optB88-vdW run on Lu2CuO4 (space group I4/mmm, tetragonal) finished: computed bandgap = 0.00 eV
TASK run on KAgO2 (space group Pmmm, orthorhombic), -3% biaxial strain in the (001) plane finished: computed lowest direct band-gap energy E_dir = 1.857 eV
r²SCAN run on ordered AgBSTe0.5Se0.5 (space group C2, monoclinic) finished: mean atomic volume = 18.5 Å3/atom
MACE-MPA-0 (machine-learned potential) run on Sc6CuGa2 (space group P-62m, hexagonal) finished: mean atomic volume = 20.7 Å3/atom